Simulation summary

formula, space group, case, functional, remark, result, observed
ordered ZnGe₀.₅Si₀.₅As₂, "I4̄, no. 82", -, HSE, -, calculated band gap 1.44 eV, -
ZnPtCoTa, "F4̄3m, no. 216", -, r²SCAN, -, net moment 0.00 μB per atom, -
Pd₇BaClF₁₅, "R3, no. 146", -, r²SCAN, -, density 5.96 g/cm³; energy above competing phases 54 meV/atom; cohesive energy 3.55 eV/atom, -
Al₂MoTiSi₂, "C2, no. 5", -, r²SCAN, -, energy above competing phases 96 meV/atom; states at Fermi level 0.40 per eV per atom, -
K4Li3Tl2Ga3F18, P-3m1, -, r²SCAN, -, electronic permittivity by r2SCAN 2.39, -
Zr₁₀Sc₅Cu₄N₂₀, "C2/m, no. 12", -, r²SCAN, -, volume 13.1 Å³ per atom, -
IrPt₇O₁₅F, "P3₂, no. 145", (101̄0) face, r²SCAN, -, surface energy 1.63 J/m², -
Ba2NdBiO6, P21/c, -, HSE, 4f levels left out, calculated band gap 3.55 eV, -
AlCuCaLi, "F4̄3m, no. 216", -, GGA-PBEsol, -, shear modulus 10 GPa; Young's modulus 29 GPa, -
InNdO₃ perovskite, -, -, r²SCAN, -, static permittivity 20.8, -
VLi₂KSi₄O₁₂, "C2, no. 5", -, r²SCAN, -, shear modulus 32 GPa; Young's modulus 84 GPa, -
TiAg₂Tl₂Te₄, "P4₂/mcm, no. 132", -, r2SCAN+rVV10, -, calculated least direct gap 1.10 eV, -
PbVNi₂, "I4/mmm, no. 139", -, r²SCAN, -, shear modulus 23 GPa; Young's modulus 64 GPa, -
pyrochlore Lu₂Ge₂O₇, "Fd3̄m, no. 227", -, "HSE06, of the electrons alone, at long wavelengths", -, refractive index 1.974; birefringence 0.000, -
TaSnGaO₆, "P4₂nm, no. 102", (110) face, r²SCAN, -, ionization potential 7.35 eV, -
BiFeO4, Pmc21, -, r2SCAN+U, -, bulk modulus 66 GPa, -
β-SnS, Cmcm, -, HSE06+D3, -, calculated band gap 0.32 eV, "SnS (orthorhombic, Pnma): band gap 1.1 eV (approximate)"
Ir2Cu2Au2Be2Al, I4/mmm, -, r²SCAN, -, net moment 0.00 μB per atom, -
LuCsF₄, "Pmma, no. 51", -, r²SCAN, -, volume 18.3 Å³ per atom, -
CrGaCs₃N₄, "Pnna, no. 52", -, HSE, -, calculated band gap 1.83 eV, -
K₂SbOF₅, "P2₁/m, no. 11", (101̄) face, r²SCAN, -, ionization potential 6.80 eV, -
ScCoSi, P-62m, -, r²SCAN, -, shear modulus 79 GPa; Young's modulus 195 GPa, -
Mn₅Ge₂, "Ibam, no. 72", -, r²SCAN, the magnetic order is undecided, largest atomic moment 3.78 μB; magnetisation 0.28 T; size of the spin polarisation at Fermi level 17 %; lead of parallel spins over the best other order -116 meV per magnetic atom, "Mn5Ge2 (κ): ordered moment 2.02 μB (for Mn, second Mn sublattice); Mn5Ge2 (κ, low-temperature phase): saturation moment per atom 0.14 μB (100 K, N-type ferrimagnet, compensation point 395 K)"
TlTi₆B₁₁, "Pmmn, no. 59", -, r²SCAN, -, energy of formation -1.00 eV per atom, -